Calculated properties

Calculations on the (100) surface of GeSiO4 (space group Cmmm) (12.1 Å film) with PET-OMat-S (machine-learned potential) yield a surface energy of 1.0 J/m².

Calculations on the (10-11) face of α-MoB2 (10.2 Å thin film) with LDA (remark: doubtful: it includes the strain energy of another functional's geometry) yield a surface energy of 1.6 J/m².

Calculations on the (010) face of tantalum nitride (Ta3N5) (space group Cmcm) (10.2 Å thin film) with PBEsol yield a surface energy of 1.6 J/m².

With PBEsol, we obtain for the (100) face of Si3C2Ge (space group I-4m2) (4.9 Å thin film) a surface energy of 1.5 J/m².

Calculations on the (110) face of cobalt germanide (CoGe) (space group Pm-3m) (8.2 Å thin film) with AM05 (remark: doubtful: it includes the strain energy of another functional's geometry) yield a surface energy of 0.9 J/m².

Calculations on the (11-20) face of Pb4SnSe3Te2 (space group R3m) (8.9 Å thin film) with PBE+rVV10L (remark: doubtful: it includes the strain energy of another functional's geometry) yield a surface energy of 0.4 J/m².

Calculations on the (001) face of tantalum niobium carbide (Ta2NbC3) (space group I4/mmm) (13.4 Å thin film) with PET-OMat-S (machine-learned potential) yield a surface energy of 1.1 J/m².

With PBEsol, we obtain for the (110) face of zirconium tantalum carbide (ZrTaC2) (space group P4/mmm) (9.2 Å thin film) (remark: doubtful: it includes the strain energy of another functional's geometry) a surface energy of 1.7 J/m².

Calculations on the (010) face of HfGeN2O (space group Cc) (9.3 Å thin film) with TPSS (remark: doubtful: it includes the strain energy of another functional's geometry) yield a surface energy of 1.4 J/m².

Calculations on the (100) surface of O'3-NaNiO2 (space group C2/m) (5.0 Å film) with LDA (remark: doubtful: it includes the strain energy of another functional's geometry) yield a surface energy of 1.1 J/m².

Calculations on the (110) face of intermetallic Fe2CoNi (space group P4/mmm) (4.1 Å thin film) with PBE yield a surface energy of 2.3 J/m².

Calculations on the (10-10) face of tantalum molybdenum nitride (TaMoN2) (space group P-3m1) (10.0 Å thin film) with rev-vdW-DF2 (remark: doubtful: it includes the strain energy of another functional's geometry) yield a surface energy of 2.4 J/m².

With MACE-MPA-0 (machine-learned potential), we obtain for the (001) surface of monoclinic HfO2 (space group P21/c) (10.3 Å film) a surface energy of 1.2 J/m².

With PET-OMat-S (machine-learned potential), we obtain for the (11-20) face of manganese iron telluride (MnFeTe2) (space group P-3m1) (8.3 Å thin film) a surface energy of 0.5 J/m².

With PBEsol, we obtain for the (100) face of Ni2GeSi (space group Pmn21) (8.4 Å thin film) a surface energy of 1.9 J/m².

Calculations on the (10-10) face of vanadium niobium carbide (VNbC2) (space group R-3m) (4.4 Å thin film) with PBE yield a surface energy of 3.3 J/m².